{"compound": "tetragonal Ga4SnSb2Te", "space_group": "I-42m, No. 121", "system": "temperature: 300", "method": "Boltzmann equation in PET-MAD, on a structure that the potential relaxed and DFT didn't", "relative coherence contribution to the lattice thermal conductivity at room temperature (BTE, machine-learned potential) [%]": 0.83, "four-phonon scattering fraction for heat-carrying phonons at room temperature (BTE, MLIP) [%]": 10.4, "phonon MFP at 50% of cumulative κL at room temperature from the Boltzmann transport equation with an MLIP [nm]": 149.0, "phonon thermal conductivity along a at room temperature from the BTE with MLIP force constants [W m⁻¹ K⁻¹]": 14.55, "b-axis lattice thermal conductivity at room temperature (machine-learned interatomic potential, phonon BTE) [W m⁻¹ K⁻¹]": 14.55, "lattice contribution to the c-axis thermal conductivity at room temperature from Boltzmann transport theory with a machine learning potential (MLP) [W m⁻¹ K⁻¹]": 13.30}
{"compound": "orthorhombic In5As3S3", "space_group": "Pmm2, No. 25", "system": "temperature: 300", "method": "Boltzmann equation in PET-MAD, on a structure that the potential relaxed and DFT didn't", "relative coherence contribution to the lattice thermal conductivity at room temperature (BTE, machine-learned potential) [%]": 1.22, "four-phonon scattering fraction for heat-carrying phonons at room temperature (BTE, MLIP) [%]": 22.8, "phonon MFP at 50% of cumulative κL at room temperature from the Boltzmann transport equation with an MLIP [nm]": 100.2, "phonon thermal conductivity along a at room temperature from the BTE with MLIP force constants [W m⁻¹ K⁻¹]": 9.15, "b-axis lattice thermal conductivity at room temperature (machine-learned interatomic potential, phonon BTE) [W m⁻¹ K⁻¹]": 2.11, "lattice contribution to the c-axis thermal conductivity at room temperature from Boltzmann transport theory with a machine learning potential (MLP) [W m⁻¹ K⁻¹]": 5.47}
{"compound": "rhombohedral AlSiTe", "space_group": "R-3m, No. 166", "system": "temperature: 300", "method": "Boltzmann equation in PET-MAD, on a structure that the potential relaxed and DFT didn't", "relative coherence contribution to the lattice thermal conductivity at room temperature (BTE, machine-learned potential) [%]": 0.00, "four-phonon scattering fraction for heat-carrying phonons at room temperature (BTE, MLIP) [%]": 8.0, "phonon MFP at 50% of cumulative κL at room temperature from the Boltzmann transport equation with an MLIP [nm]": 198.1, "phonon thermal conductivity along a at room temperature from the BTE with MLIP force constants [W m⁻¹ K⁻¹]": 36.83, "b-axis lattice thermal conductivity at room temperature (machine-learned interatomic potential, phonon BTE) [W m⁻¹ K⁻¹]": 36.83, "lattice contribution to the c-axis thermal conductivity at room temperature from Boltzmann transport theory with a machine learning potential (MLP) [W m⁻¹ K⁻¹]": 2.82}
{"compound": "rhombohedral MgGaTi(PO4)3", "space_group": "R3c, No. 161", "system": "temperature: 300", "method": "Boltzmann equation in PET-MAD, on a structure that the potential relaxed and DFT didn't", "relative coherence contribution to the lattice thermal conductivity at room temperature (BTE, machine-learned potential) [%]": 23.18, "four-phonon scattering fraction for heat-carrying phonons at room temperature (BTE, MLIP) [%]": 11.4, "phonon MFP at 50% of cumulative κL at room temperature from the Boltzmann transport equation with an MLIP [nm]": 33.7, "phonon thermal conductivity along a at room temperature from the BTE with MLIP force constants [W m⁻¹ K⁻¹]": 3.16, "b-axis lattice thermal conductivity at room temperature (machine-learned interatomic potential, phonon BTE) [W m⁻¹ K⁻¹]": 3.16, "lattice contribution to the c-axis thermal conductivity at room temperature from Boltzmann transport theory with a machine learning potential (MLP) [W m⁻¹ K⁻¹]": 2.82}